Simulation summary

compound; space group; case; functional; remark; result
monoclinic NiV2O6; C2/c; (001) surface, 8.0 Å film; mBEEF; doubtful: it includes the strain energy of another functional's geometry; surface energy γ 0.83 J/m²
trigonal Sc3As2S; P-3m1; -; WC; -; electronic density of states near the Fermi level (within about 0.2 eV) 0.312 states/eV per atom
tetragonal LaPtAs; I41md; (110) surface, 8.9 Å film; r2SCAN+SOC; -; IP 3.66 eV
monoclinic ZrSn3S5BrTe2; Cm; far pair; HSE12; doubtful: it includes the strain energy of another functional's geometry; pairwise interaction energy ΔE_int (positive = repulsive) -0.168 eV
monoclinic Y3RhNi; P21/m; (110) surface, 13.7 Å film; GAM; -; electronic density of states near the Fermi level (within about 0.2 eV) 0.919 states/eV per atom
trigonal Ba3FeSn2O9; P-3m1; -; MACE-MPA-0 (machine-learned potential); -; "elastic stiffness constant C44 62.52 GPa; ω_max(Γ) of the simulation cell 645.1 cm⁻¹; Poisson's ratio νH in the Hill approximation 0.271; isotropic aggregate VP 5.625 km/s; polycrystalline transverse sound velocity 3.151 km/s; elastic Debye temperature θD 430.5 K"
HfCoAl5; P4/mmm; -; DFT-LDA; -; electronic density of states near the Fermi level (within about 0.4 eV) 0.340 states/eV per atom
Fr4TeO5; I4; Ta substituting for Te, 1 in 4; r2SCAN meta-GGA; -; total magnetization of the cell 1 μB
cubic V6AlSn; Pm-3; -; HISS; -; V/N 13.9 A^3/atom
hexagonal YFe3Ni2; P6/mmm; neutral vacant Y site, 36-atom cell; r2SCAN meta-GGA; -; "mean outward NN displacement Δr around the defect -0.346 Å; maximum atomic displacement in the host lattice 0.346 Å"
tetragonal ScNbSi; I4/mmm; (100) surface, 3.8 Å film; HISS; -; calculated VBM–CBM gap 0.00 eV
hexagonal PdCu2Sn2; P-6m2; Zn-on-Pd substitution, 1 in 6; r2SCAN meta-GGA; -; substitutional energy 1.82 eV
tetragonal Ta4Cr3WN4; I4mm; -; r2SCAN meta-GGA; -; "volumetric mass density 13.61 g/cm³; mean NN distance 2.123 Å; lattice parameter along the a axis 4.269 Å; c-axis lattice parameter 14.99 Å; average Cr nearest-neighbor distance 2.080 Å; average W nearest-neighbor distance 2.183 Å"
tetragonal NpPd2Si2; I4/mmm; (100) surface, 6.0 Å film; rVV10; not the ground state; net magnetization 0.84 μB/atom
L12 FePd3; Pm-3m; Rh substituting for Pd, 1 in 24; HSE06 hybrid DFT; -; "electronic density of states near the Fermi level (within about 0.4 eV) 0.400 states/eV per atom; spin polarization P close to the Fermi level -31.26 %; highest spin moment of any atom 3.839 μB"
AuCu5Sn6; R-3; (11-20) surface, 3.6 Å film; r2SCAN+D3(BJ)-ATM+SOC; -; work function Φ 4.45 eV